Simulation summary

compound & case & theory & remark & result \\
\hline
methylated amorphous SiO2 with 2.8 × 10¹⁴ Si-CH3/cm² and 1.4 × 10¹⁴ OH/cm² (SiOCH model) & reaction OH* + tBuCOOH → O2CtBu* + H2O (tBuCOOH = pivalic acid), 1.45 nm² surface unit cell, gas-phase pressure of 10 Pa & transition-state theory on HSE06-D3(BJ)//r2SCAN+rVV10 & r2SCAN+rVV10 missed its lab check on sticking probabilities; one patch of a glass that a learned potential made; the slab may have a lower form & activation energy of the reaction from the adsorbed state, from the local Arrhenius slope at 250 °C 1.06 eV; log10 k_fwd (k_fwd in s⁻¹, adsorbed reactant) at 250 °C 1.8; log k_b (base 10, backward reaction, s⁻¹) at 250 °C 7.2; log10 of the reactive sticking probability at 250 °C -7.9 \\
β-Si3N4(0001) with 6.0 OH/nm² and 6.0 NH/nm² & reaction Ru(tmm)(CO)3 → Ru(tmm)(CO)2* + CO (Ru(tmm)(CO)3 = tricarbonyl(trimethylenemethane)ruthenium), 1.50 nm² surface unit cell, gas-phase pressure of 10 Pa & transition-state theory on ωB97M-V//r2SCAN+rVV10 & r2SCAN+rVV10 missed its lab check on sticking probabilities; the slab has a lower form; with estimated vibrations & activation energy of the reaction from the adsorbed state, from the local Arrhenius slope at 250 °C 1.73 eV; log10 k_fwd (k_fwd in s⁻¹, adsorbed reactant) at 250 °C -3.3; log k_b (base 10, backward reaction, s⁻¹) at 250 °C 6.3; log10 of the reactive sticking probability at 250 °C -14.9 \\
clean Ru(0001) surface & reaction SiMe3Cl → C3H8ClSi* + H* (by C-H scission; SiMe3Cl = chlorotrimethylsilane), 1.01 nm² surface unit cell, gas-phase pressure of 10 Pa & transition-state theory on r2SCAN+rVV10 & this method missed its lab check on sticking probabilities & activation energy of the reaction from the adsorbed state, from the local Arrhenius slope at 250 °C 0.40 eV; lg(A/s⁻¹) for the forward reaction of the adsorbed reactant, T = 250 °C 12.4; log10 k_fwd (k_fwd in s⁻¹, adsorbed reactant) at 250 °C 8.5; log k_b (base 10, backward reaction, s⁻¹) at 250 °C 1.6; log10 of the reactive sticking probability at 250 °C -0.2 \\